Simulation summary

Compound	Space group	System	Method	Remark	Result
RhBiSe	P213	with the lattice vectors of RhSbSe	PET-MAD-S 1.6 (machine-learned potential)	without LO-TO splitting	highest optical phonon frequency at Γ 243 1/cm
AuAl	P4/nmm	-	optB88-vdW	-	density of states N(E) averaged over approximately E_F ± 0.4 eV 0.281 states/eV per atom